[PBE] ScVC₂ in R3̄m, (112̄0) slab, t_film = 9.2 Å: surface energy = 2.33 J/m²
[PET-OMat-S+D3(BJ) (machine-learned potential)] Bi₅SbTe₉ in Cm, 2D sheet, 1 layer thick: formation energy = -0.13 eV per atom